ωB97X-D3(BJ) predicts that the TS of the ligand exchange Rh(CH2CHCH2)3(g) + GeH4(g) → RhH(CH2CHCH2)2(g) + GeH3CH2CHCH2(g) (on the singlet potential energy surface) has a r_Rh–C (breaking bond) of 2.11 angstrom, a Mayer bond order (MBO) of the Rh–C bond being broken of 1.42, a r_Ge–H (breaking bond) of 2.51 angstrom, a Mayer bond order (MBO) of the Ge–H bond being broken of 0.08, an interatomic distance R(Rh-H) of the incipient bond of 1.56 angstrom and a Rh–H Mayer bond order (forming bond) of 0.78.